DFT (r2SCAN) gives the (110) surface of MgTiCuIn (P4mm) (10.7 Å film) a mean distance to the closest neighbouring atom of 2.673 angstrom, a distance between the top and bottom atomic planes of the slab of 9.022 angstrom and a min. internuclear distance of 2.500 angstrom.

hybrid DFT (HSE06) predicts that the (110) facet of ordered Ga0.2Al0.8N (I4/m) (d_slab = 13.7 Å) has a mean distance to the closest neighbouring atom of 1.947 angstrom, a distance between the top and bottom atomic planes of the slab of 12.95 angstrom and a min. internuclear distance of 1.821 angstrom.

DFT-PBEsol predicts that the (110) facet of tin (Sn) (Pa-3) (d_slab = 8.5 Å) has a mean distance to the closest neighbouring atom of 3.026 angstrom, a distance between the top and bottom atomic planes of the slab of 7.471 angstrom and a min. internuclear distance of 3.021 angstrom.

hybrid DFT (HSE06) predicts that the (100) surface of RbTl2F7 (Cmmm) (6.9 Å film) has a mean distance to the closest neighbouring atom of 2.219 angstrom, a distance between the top and bottom atomic planes of the slab of 6.211 angstrom and a min. internuclear distance of 2.056 angstrom.

DFT (r2SCAN) predicts that the (110) facet of Ca4ZrPd5 intermetallic (P4/mmm) (d_slab = 9.7 Å) has a mean distance to the closest neighbouring atom of 2.835 angstrom, a distance between the top and bottom atomic planes of the slab of 7.805 angstrom and a min. internuclear distance of 2.642 angstrom.

DFT (r2SCAN) predicts that the (110) facet of Zr4ZnIn intermetallic (C2/m) (d_slab = 14.5 Å) has a mean distance to the closest neighbouring atom of 2.895 angstrom, a distance between the top and bottom atomic planes of the slab of 12.27 angstrom and a min. internuclear distance of 2.822 angstrom.

DFT (r2SCAN) gives the (001) facet of bismuth dioxide (BiO2) (C2/c) (d_slab = 14.6 Å) a mean distance to the closest neighbouring atom of 2.096 angstrom, a distance between the top and bottom atomic planes of the slab of 14.14 angstrom and a min. internuclear distance of 2.056 angstrom.

hybrid DFT (HSE06) gives the (010) facet of magnesium mercury sulfide Mg2HgS3 (Fdd2) (d_slab = 12.1 Å) a mean distance to the closest neighbouring atom of 2.425 angstrom, a distance between the top and bottom atomic planes of the slab of 10.32 angstrom and a min. internuclear distance of 2.365 angstrom.

DFT (r2SCAN) gives the (001) facet of ScHfNi intermetallic (Pnma) (d_slab = 11.4 Å) a mean distance to the closest neighbouring atom of 2.487 angstrom, a distance between the top and bottom atomic planes of the slab of 10.29 angstrom and a min. internuclear distance of 2.400 angstrom.

DFT (r2SCAN) predicts that the (10-10) facet of Sc3Pd2Zn3 intermetallic (P-62m) (d_slab = 17.9 Å) has a mean distance to the closest neighbouring atom of 2.703 angstrom, a distance between the top and bottom atomic planes of the slab of 16.32 angstrom and a min. internuclear distance of 2.655 angstrom.

DFT (r2SCAN) gives the (10-10) surface of Zr2Ni4ZnAl (P-3m1) (7.0 Å film) a mean distance to the closest neighbouring atom of 2.419 angstrom, a distance between the top and bottom atomic planes of the slab of 5.586 angstrom and a min. internuclear distance of 2.363 angstrom.

DFT (r2SCAN) gives the (010) facet of Al3CoCu2Hf2Zr (Amm2) (d_slab = 5.6 Å) a mean distance to the closest neighbouring atom of 2.458 angstrom, a distance between the top and bottom atomic planes of the slab of 4.204 angstrom and a min. internuclear distance of 2.390 angstrom.